{"compound": "Al2Ga4Se3S3", "space_group": "Cm", "method": "r²SCAN+D3(BJ)", "remark": "doubtful", "electron effective mass m* [mₑ]": 0.46}
{"compound": "Pb2HfTiO6", "space_group": "I4/m", "method": "LDA+U", "electron effective mass m* [mₑ]": 0.27}
{"compound": "GeHf2O6", "space_group": "C222", "method": "GGA-PBE", "electron effective mass m* [mₑ]": 0.63}
{"compound": "hafnium tin selenide HfSnSe4", "space_group": "C2", "method": "r²SCAN+rVV10", "electron effective mass m* [mₑ]": 0.57}
{"compound": "Na4MgZnSi2O8", "space_group": "P1", "method": "GGA-PBE", "electron effective mass m* [mₑ]": 0.43}
{"compound": "Al4Sb3As", "space_group": "P-43m", "method": "GGA-PBE", "electron effective mass m* [mₑ]": 0.17}
{"compound": "tetradymite-type Sb2SeTe2", "system": "isolated sheet, 2 layers", "method": "PBE+D3(BJ)", "electron effective mass m* [mₑ]": 0.09}
{"compound": "ScAlBr2Cl4", "space_group": "P-1", "method": "PW91", "electron effective mass m* [mₑ]": 1.47}
{"compound": "Cs3Sn2PbBr9", "space_group": "P-3m1", "method": "GGA-PBE", "electron effective mass m* [mₑ]": 0.18}
{"compound": "indium gallium sulfide InGaS2", "space_group": "R3m", "system": "isolated sheet, 2 layers", "method": "PBE+D3(BJ)", "electron effective mass m* [mₑ]": 0.21}
{"compound": "Sn2Ge6TeSSe6", "space_group": "Cm", "method": "LDA", "remark": "doubtful", "electron effective mass m* [mₑ]": 0.17}
{"compound": "SnGeS4", "space_group": "I41/a", "system": "sheet, 3 layers", "method": "r²SCAN+D3(BJ)", "electron effective mass m* [mₑ]": 0.25}
{"compound": "Bi2Sb2Se3Te3", "space_group": "Pm", "method": "PBE+D3(BJ)", "remark": "doubtful: the gap is so narrow that the bands may be inverted", "electron effective mass m* [mₑ]": 0.11}
{"compound": "Sr2HfZrO6", "space_group": "P21/c", "method": "GGA-PBE", "electron effective mass m* [mₑ]": 0.69}
{"compound": "MoSeTe", "space_group": "R3m", "method": "r²SCAN", "electron effective mass m* [mₑ]": 0.50}
{"compound": "MgHg3Ge2Se8", "space_group": "C2", "method": "optB88-vdW", "electron effective mass m* [mₑ]": 0.06}
{"compound": "InSbSeTe2", "space_group": "R3m", "method": "revPBE+D3", "remark": "doubtful: the gap is so narrow that the bands may be inverted", "electron effective mass m* [mₑ]": 0.21}
{"compound": "In2Al3P2As3", "space_group": "Cm", "method": "PBE+D3(BJ)", "electron effective mass m* [mₑ]": 0.09}
{"compound": "Sc2AlGaSiO8", "space_group": "Cm", "method": "r²SCAN", "electron effective mass m* [mₑ]": 1.14}
{"compound": "AlGaB2N4", "space_group": "Amm2", "method": "WC", "electron effective mass m* [mₑ]": 0.48}
{"compound": "Sc2Ge2S5", "space_group": "P-3m1", "system": "isolated sheet, 1 layer", "method": "LDA", "electron effective mass m* [mₑ]": 0.25}
{"compound": "RbAlO2", "space_group": "Pna21", "method": "PBE+D3(BJ)", "electron effective mass m* [mₑ]": 0.38}
{"compound": "Mg2Zn2SnGe3O12", "space_group": "R3", "method": "GGA-PBE", "electron effective mass m* [mₑ]": 0.26}
{"compound": "zinc silicon nitride", "space_group": "P3m1", "method": "GGA-PBEsol", "electron effective mass m* [mₑ]": 0.24}